{"compound": "GaScSe2Te", "space_group": "#160", "method": "LDA", "formation energy [eV/atom]": -0.9}